DFT results

GGA-PBEsol run on SrNiF6 [R-3m], at 8 GPa finished: min. optical phonon freq. at Γ (imag. as negative) = -87.32 1/cm
HSE06+D3(BJ) run on Sn3SeS5 [P3m1], +1.5% biaxial strain in the (0001) plane, other dimensions held finished: calculated energy gap = 1.7 eV
DFT-LDA run on CoNiZnSn [F-43m] finished: electronic DOS in a window of about ±0.2 eV centered on the Fermi energy = 0.841 states/eV per atom, Fermi-surface average of vF = 3.627 10⁵ m/s, maximum local spin moment = 0.001 Bohr magnetons
r2SCAN+D3(BJ)-ATM run on Hg5S2SeTe2 [R3m, no. 160] finished: mean atomic volume = 30 Å³ per atom
r²SCAN run on Ta2K3SbO9 [P-3m1, no. 164] finished: ΔHf = -2.5 eV per atom
B1WC run on Al2HgSeTe3 [P1, no. 1] finished: calculated lowest direct bandgap = 1.970 eV
r2SCAN+rVV10 run on Co4Ru2ScZrC2 [I4/mmm, no. 139] finished: mean atomic volume = 12 Å³ per atom
PET-OMat-S (machine-learned potential) run on Sn4Ni3 [C2/m, no. 12], under +3.6% shear between [010] and [100] finished: min. optical phonon freq. at Γ (imag. as negative) = 93.20 1/cm
BLYP run on BiIn3O7 [Cmcm, no. 63] (remark: doubtful: it includes the strain energy of another functional's geometry) finished: ΔHf = -1.2 eV per atom
HSE run on Ir2MnGa [P4/mmm] finished: min. optical phonon freq. at Γ (imag. as negative) = 111.7 1/cm
MACE-MPA-0 (machine-learned potential) run on AlB2-type Zn2Sc finished: elastic stiffness constant C44 = 41.84 GPa, Poisson's ratio (Hill) = 0.228, vL (polycrystal) = 4.977 km/s, polycrystalline shear wave velocity = 2.955 km/s, Debye temperature from elastic constants = 375.2 K
r²SCAN run on CdAg2SiS4 [Pmn2_1, no. 31], biaxially strained by +2.4% in the (010) plane finished: maximum first-shell bond length around silicon = 2.153 Å, strain along the (010) plane normal = -2.879 %
r²SCAN run on Bi2OTe2 [Cmc2_1, no. 36] (remark: doubtful) finished: hole effective mass mh* harmonically averaged over directions = 0.646 m_0
AM05 run on InScY2N4 [I4/mmm, no. 139] finished: ΔHf = -1.5 eV per atom
PBEsol+D3(BJ) run on Hg3BeTe4 [P-4m2, no. 115] finished: mean atomic volume = 30 Å³ per atom
GAM run on Cd2RbBO3BrCl [R3, no. 146] finished: electron effective mass m* = 0.47 m_0